Formula & Space group & Case & Theory & Remark & Work function Φ [eV] \\
\hline
AgIn₅ (010) surface & Cmmm, orthorhombic & 6.5 Å thick & LDA & - & 4.40 \\
TiCo₂Si & - & (110) film, ~8 Å thick & SOGGA & - & 4.37 \\
SrMg₄Ag₂ (001) surface & P4₂/mnm, tetragonal & 11.4 Å thick & r2SCAN & - & 3.54 \\
Ba₂RhPdGa (101) surface & P4/nmm, tetragonal & 8.5 Å thick & PBEsol & - & 2.77 \\
Hf₃S₂SeTe₃ & P31m, trigonal & sheet, 1L nanosheet & rVV10 & doubtful & 4.76 \\
ZrReSe4 & - & In substituting for Re in a sheet, 1 in 6 & HSEsol & - & 5.73 \\
NbNiSi (100) surface & P4/nmm, tetragonal & 7.1 Å thick & r2SCAN & - & 4.34 \\
Y₃NiIn₅ & - & (10-10) film, approximately 13 Å thick, indexed in the ordered unit cell, with Cd on the outermost In sites & PBEsol & - & 3.44 \\